First-principles data

MS1 run on tetragonal Ge2N4Sn (space group #122), V_{N}^0, 28-atom cell, from the pure elements (remark: doubtful: it includes the strain energy of another functional's geometry) finished: ΔE_f = 1.71 eV
HISS run on V4CrMn (space group P4/mmm), neutral V vacancy (next to 1 Cr, 4 Mn and 9 V), 24-atom cell finished: electronic DOS in a window of about ±0.4 eV centered on the Fermi energy = 0.681 states/eV per atom
PBEsol+DMFT run on WZn6 (space group Fm-3m), Mo substituting for W, 1 in 4 finished: long-time d-shell moment in the paramagnet (maximum over sites) = 0.404 Bohr magnetons, largest instantaneous d-shell magnetic moment = 1.710 Bohr magnetons
HSE run on orthorhombic diyttrium tritelluride (001) (space group #70), 12.9 Å film finished: ionisation energy = 5.45 eV
r²SCAN-L run on monoclinic Cu3NiPt2 (100) (space group #12), 15.6 Å film (remark: doubtful: it includes the strain energy of another functional's geometry) finished: γ_surf = 1.82 J m-2
r²SCAN run on trigonal AgGaSc (space group #157), Au_{Ag} (next to 3 Ga and 6 Sc), 1 in 9 finished: substitutional energy = -1.23 eV
HISS run on tetragonal La2O5Te2Zr2 (101) (space group #139), 12.2 Å film finished: computed bandgap energy = 1.68 eV
r²SCAN run on orthorhombic Al4Ca2CuPd (space group #38) finished: unit-cell parameter a = 7.178 Å, b lattice parameter = 4.160 Å, c lattice constant = 10.47 Å, crystal density = 3.803 g cm⁻³, average nearest-neighbour interatomic distance = 2.614 Å, minimum nearest-neighbour distance = 2.488 Å
r²SCAN run on orthorhombic HfSbTe (space group #71) finished: formation enthalpy = -0.73 eV/atom
vdW-DF-cx run on rhombohedral C5Mo2Si2Ti (space group #160), Ta_{Ti}, 1 in 4 finished: electronic DOS in a window of about ±0.4 eV centered on the Fermi energy = 0.373 states/eV per atom
GGA-PBEsol run on rhombohedral BBe2F2FrO3 (space group #155), V_{Fr}^0, 36-atom cell, from the pure elements finished: ΔE_f = 5.97 eV
SOGGA run on AgInBi (space group Immm), (100) surface, 6.2 Å film finished: work function = 3.81 eV